1. Ba5Se4S (Immm, No. 71), N-on-S substitution (N_S): r2SCAN+rVV10 with HSE06 band edges transition level ε(1−/0) measured from the VBM 1.76 eV, transition level ε(1−/0) measured down from the CBM 1.07 eV
2. Na3DyCl6 (P21/c), interstitial H: DD-RSH-CAM (remark: 4f levels left out) transition level ε(1−/1+) measured from the VBM 5.21 eV, transition level ε(1−/1+) measured down from the CBM 3.67 eV
3. BaAg2PdF6 (C2/m, No. 12), Sr-on-Ag substitution (Sr_Ag): r2SCAN with HSE06 band edges (remark: further charges may be stable) transition level ε(0/1+) measured from the VBM 1.75 eV, transition level ε(0/1+) measured down from the CBM 1.54 eV
4. YSi3N5 (P212121), N vacancy, site 4a at 0.18 0.7 0.7: DD-RSH-CAM (remark: further charges may be stable) transition level ε(1+/3+) measured from the VBM 1.85 eV, transition level ε(1+/3+) measured down from the CBM 4.05 eV, transition level ε(1−/1+) measured from the VBM 4.09 eV, transition level ε(1−/1+) measured down from the CBM 1.81 eV, transition level ε(3−/1−) measured from the VBM 5.32 eV, transition level ε(3−/1−) measured down from the CBM 0.58 eV
5. β-Ga2O3 (C2/m), Al on Ga's site next to a vacancy of Ga: PBE0 (remark: the host may rearrange around Al_Ga–v_Ga(-2); Al_Ga–v_Ga can rearrange into a lower defect) transition level ε(2−/1−) measured from the VBM 2.43 eV, transition level ε(3−/2−) measured from the VBM 2.52 eV
6. tetragonal SnZnCuAgTe4 (I-4, No. 82), Tb incorporated on the Ag sublattice: r2SCAN+rVV10 with HSE06 band edges (remark: further charges may be stable; 4f levels left out) transition level ε(0/2+) measured from the VBM 0.22 eV, transition level ε(0/2+) measured down from the CBM 0.22 eV
7. HgInAsSe (R3m, No. 160), As vacancy (V_As): r2SCAN+rVV10 with HSE06 band edges (remark: further charges may be stable) transition level ε(1+/3+) measured from the VBM 0.05 eV, transition level ε(1+/3+) measured down from the CBM 0.16 eV
8. MgZnSe2 (P-4m2, No. 115), Mg vacancy (V_Mg): DFT-HSE06 (remark: further charges may be stable) transition level ε(2+/3+) measured from the VBM 0.06 eV, transition level ε(2+/3+) measured down from the CBM 2.88 eV, transition level ε(0/2+) measured from the VBM 0.69 eV, transition level ε(0/2+) measured down from the CBM 2.25 eV, transition level ε(2−/0) measured from the VBM 1.16 eV, transition level ε(2−/0) measured down from the CBM 1.78 eV
9. 2H-WS2 (P63/mmc, No. 194), W interstitial (W_i): DFT-HSE06 transition level ε(1−/0) measured from the VBM 1.25 eV, transition level ε(1−/0) measured down from the CBM 0.34 eV
10. anatase TiO2, Al–Mg complex (Al_Ti–Mg_Ti): DFT-r2SCAN (remark: the host may rearrange around Al_Ti–Mg_Ti(+1); a lower state of Al_Ti–Mg_Ti(+1) may be missing; the host may rearrange around Al_Ti–Mg_Ti(0)) transition level ε(0/1+) measured from the VBM -0.39 eV
11. Sr2ZnP2 (Cmc21), C on P's site, site 4a at 0 0.17 0.72: DFT-HSE06 transition level ε(1−/0) measured from the VBM 0.39 eV, transition level ε(1−/0) measured down from the CBM 1.15 eV
12. LiCaTmF6 (P42nm, No. 102), F interstitial (F_i): DFT-HSE06 (remark: 4f levels left out) transition level ε(1−/1+) measured from the VBM 1.09 eV, transition level ε(1−/1+) measured down from the CBM 8.16 eV
13. α-Si3N4 (P31c), Y on Si's site, site 6c at 0.08 0.51 0: DD-RSH-CAM transition level ε(2+/3+) measured from the VBM 0.46 eV, transition level ε(2+/3+) measured down from the CBM 6.84 eV, transition level ε(1+/2+) measured from the VBM 0.87 eV, transition level ε(1+/2+) measured down from the CBM 6.42 eV, transition level ε(0/1+) measured from the VBM 1.17 eV, transition level ε(0/1+) measured down from the CBM 6.13 eV
14. high-temperature clinoenstatite (MgSiO3) (C2/c, No. 15), Li-on-Mg substitution (Li_Mg), site 4e at 0 0.74 0.25: DFT-HSE06 (remark: further charges may be stable) transition level ε(1−/0) measured from the VBM 0.96 eV, transition level ε(1−/0) measured down from the CBM 5.62 eV
15. hexagonal CuDy3GeSe7 (P63, hexagonal), Ge on the Dy site: r2SCAN with HSE06 band edges (remark: further charges may be stable; 4f levels left out) transition level ε(1−/0) measured from the VBM 0.38 eV, transition level ε(1−/0) measured down from the CBM 1.66 eV
16. CaSc2O4 (Cmcm, No. 63), N-on-O substitution (N_O), site 4a at 0 0 0: DFT-HSE06 (remark: further charges may be stable) transition level ε(1−/0) measured from the VBM 1.83 eV, transition level ε(1−/0) measured down from the CBM 2.66 eV
17. zinc-blende InP (F-43m), C on P's site next to a vacancy of P: DFT-r2SCAN transition level ε(0/2+) measured from the VBM 0.17 eV
18. ζ-Nb2O5, Ti-on-Nb substitution (Ti_Nb): DFT-HSE06 transition level ε(2+/3+) measured from the VBM 1.13 eV, transition level ε(2+/3+) measured down from the CBM 2.97 eV, transition level ε(1−/2+) measured from the VBM 1.24 eV, transition level ε(1−/2+) measured down from the CBM 2.86 eV
19. HfZrO4 (Pc, No. 7), Ti-on-Hf substitution (Ti_Hf), an ordered alloy: DFT-HSE06 (remark: the host may rearrange around Ti_Hf(+2)) transition level ε(1+/2+) measured from the VBM 0.42 eV, transition level ε(1+/2+) measured down from the CBM 5.16 eV
20. K2MgH4 (I4/mmm, No. 139), Mg vacancy (V_Mg): r2SCAN with HSE06 band edges transition level ε(0/2+) measured from the VBM 1.77 eV, transition level ε(0/2+) measured down from the CBM 2.74 eV, transition level ε(2−/0) measured from the VBM 2.96 eV, transition level ε(2−/0) measured down from the CBM 1.55 eV
21. Sc2In4O9 (P-3c1, No. 165), In vacancy (V_In), site 4d at 1/3 2/3 0.02: DFT-HSE06 (remark: further charges may be stable) transition level ε(1−/0) measured from the VBM 1.52 eV, transition level ε(1−/0) measured down from the CBM 2.49 eV, transition level ε(3−/1−) measured from the VBM 1.68 eV, transition level ε(3−/1−) measured down from the CBM 2.33 eV
22. Y2ScN3 (P-3m1), S on N's site, site 2d at 1/3 2/3 0.85: DFT-HSE06 (remark: further charges may be stable) transition level ε(0/1+) measured from the VBM 0.99 eV, transition level ε(0/1+) measured down from the CBM 0.00 eV
23. BaAl(BO3)F2 (P-62c, No. 190), Al vacancy (V_Al): DFT-HSE06 (remark: further charges may be stable) transition level ε(3−/2−) measured from the VBM 3.17 eV, transition level ε(3−/2−) measured down from the CBM 5.13 eV
24. Sr3TeS2 (Immm), interstitial Sr: DFT-HSE06 (remark: further charges may be stable) transition level ε(1+/2+) measured from the VBM 2.48 eV, transition level ε(1+/2+) measured down from the CBM 0.16 eV, transition level ε(0/1+) measured from the VBM 2.61 eV, transition level ε(0/1+) measured down from the CBM 0.04 eV
25. Sb2S3 (C2/m), O on S's site, site 4i at 0.29 0 0.37: r2SCAN+rVV10 with HSE06 band edges (remark: further charges may be stable) transition level ε(2−/0) measured from the VBM 1.32 eV, transition level ε(2−/0) measured down from the CBM 0.29 eV
26. wurtzite-stannite Cu2ZnGeS4 (Pmn21), interstitial H: DFT-HSE06 transition level ε(1−/1+) measured from the VBM 1.09 eV, transition level ε(1−/1+) measured down from the CBM 0.69 eV
27. Rb2MoO2F4 (Ama2, No. 40), O-on-F antisite defect (O_F), site 4b at 0.25 0.02 0.46: DFT-HSE06 (remark: further charges may be stable) transition level ε(1−/0) measured from the VBM 2.30 eV, transition level ε(1−/0) measured down from the CBM 2.82 eV
28. baddeleyite (ZrO2), Mg–H complex (Mg_Zr–H_i): PBE0 (remark: the host may rearrange around Mg_Zr–H_i(+1)) transition level ε(1−/1+) measured from the VBM 1.48 eV
29. Ca2Sb2S5 (P21/c, No. 14), S vacancy (V_S), site 4e at 0.5 0.01 0.65: r2SCAN+rVV10 with HSE06 band edges (remark: further charges may be stable) transition level ε(0/2+) measured from the VBM 0.76 eV, transition level ε(0/2+) measured down from the CBM 1.39 eV
30. Li4CaB10O16(OH)4 (Pnc2, No. 30), Li-on-Ca antisite defect (Li_Ca): r2SCAN with HSE06 band edges (remark: further charges may be stable) transition level ε(1−/0) measured from the VBM 1.97 eV, transition level ε(1−/0) measured down from the CBM 4.89 eV
31. zinc-blende GaAs (F-43m), Cu on Ga's site next to Zn on Ga's site: DFT-r2SCAN transition level ε(1−/0) measured from the VBM 0.15 eV, transition level ε(2−/1−) measured from the VBM 0.34 eV, transition level ε(3−/2−) measured from the VBM 0.76 eV
32. HfGeO4 (I41/a, No. 88), O vacancy (V_O): DFT-HSE06 (remark: further charges may be stable) transition level ε(0/2+) measured from the VBM 2.90 eV, transition level ε(0/2+) measured down from the CBM 3.34 eV